Calculations on the reaction MoO2(CH3)Br* + H* → MoO2Br* + CH4* on Mo(111) with rev-vdW-DF2 (remark: this method puts whole depositions too far uphill) yield a surface reaction energy ΔE, each adsorbate in its own cell of 0.04 eV.
Calculations on the reaction NH₃* + Cl* → NH₂* + HCl* on Si-terminated NiSi₂(111) with rev-vdW-DF2 (remark: not checked against measurements) yield a surface reaction energy ΔE, each adsorbate in its own cell of 1.11 eV.
Calculations on the etch step (*N)2(*NH)Si(NH2) + HBr(g) → (*N)2(*NH)SiBr + NH3(g) (HBr replacing NH2) on (0001) surface of β-Si₃N₄ with 6.0 NH₂ nm⁻² and 6.0 NH nm⁻² (surface unit cell of 1.50 nm²) with ωB97M-V//r²SCAN+rVV10 (remark: not checked against measurements) yield a ΔE_rxn (separated reactants → separated products) of -0.43 eV, a reaction energy from the separated reactants to the adsorbed products, before desorption of -0.70 eV and a product desorption energy of 0.27 eV.
Calculations on the reaction SbH3(g) → SbH2* + H* (dissociative adsorption; SbH2 goes to the Ge atom and H to the Si atom) at neighbouring atoms of two dimers in one row (bare Si and bare Ge) on clean (001) surface of silicon with 2×1 periodicity (surface cell area 2.36 nm²) with r²SCAN+rVV10 (remark: not checked against measurements) yield a reaction energy from separated reactants to product of -2.24 eV.
Calculations on the reaction Ru(Me-amd)2(CO)2* + O* → Ru(CH3NC(CH2)NCH3)(Me-amd)(CO)2* + OH* on Ru(10-11) (Me-amd: N,N'-dimethylacetamidinate) with optB88-vdW//rev-vdW-DF2 (remark: this method puts whole depositions too far uphill) yield a surface reaction energy ΔE, each adsorbate in its own cell of 0.23 eV.
Calculations on the reaction HF* → F* + H* on Si-terminated tetragonal WSi2(112) with RPBE//rev-vdW-DF2 (remark: not checked against measurements) yield a surface reaction energy ΔE, each adsorbate in its own cell of -2.02 eV.
Calculations on the reaction Si-H + H2O → Si-OH + H2 of one molecule with one Si-H bond in Si₄₀C₄₄H₆₀ model of a-SiC:H at 42 at% H (at one 1.49 Å Si–H bond selected for a low product energy, attacked Si coordinated by 1 H and 3 C, leaving H by 1 Si) with r²SCAN on r²SCAN+rVV10 geometries (remark: the same calculation in r2SCAN+rVV10 missed its lab check on reaction energies; the glass is a bond-switching model) yield a ΔEr (free gas + empty glass → reacted glass + free gaseous byproduct, < 0 if favorable) of -0.97 eV.
Calculations on the etch step *WI3 + *I → WI4(g) (the W is an adatom, and takes I from the terrace) on W(110) bearing 3.5 terrace I per nm² (surface unit cell of 1.13 nm²) with rev-vdW-DF2//r²SCAN+rVV10 (remark: not checked against measurements; other bonds change too) yield a ΔE_rxn before desorption of the products of 0.27 eV.
Calculations on the reaction SiCl3CH2CHCH2* → CH2CHCH2* + SiCl3* on Si-terminated CoSi2(111) with optB88-vdW//rev-vdW-DF2 (remark: not checked against measurements) yield a surface reaction energy ΔE, each adsorbate in its own cell of -0.61 eV.
Calculations on the reaction Ta-N + HF → Ta-F + H-N of one molecule with one Ta-N bond in amorphous phase of Ta₃N₅ (for cleavage of one 1.96 Å bond selected for a low transition-state energy, where the attacked Ta has 5 N neighbors and the departing N has 3 Ta neighbors, with angles of 98° and 151° to the bond at that N) with rev-vdW-DF2 on r²SCAN+rVV10 geometries (remark: the same calculation in r2SCAN+rVV10 missed its lab check on reaction energies; a learned potential made the glass; other bonds change too; the search is unsure in glasses with a metal; the molecule falls apart with no barrier; the attacked bond doesn't fully break) yield an energy of the product minus that of the free molecule plus the empty glass of -0.75 eV.
With r²SCAN+rVV10//rev-vdW-DF2, we obtain for the reaction ScI₂* + H* → ScI* + HI* on the Al/Sc-terminated Al₃Sc(111) surface (remark: this method puts whole depositions too far uphill) a surface reaction energy ΔE, each adsorbate in its own cell of 2.82 eV.
Calculations on the reaction Rh(Cp)* + O* → Rh* + cyclo[CH(O)CHCHCHCH]* on Rh(111) with rev-vdW-DF2 (remark: this method puts whole depositions too far uphill) yield a surface reaction energy ΔE, each adsorbate in its own cell of 1.06 eV.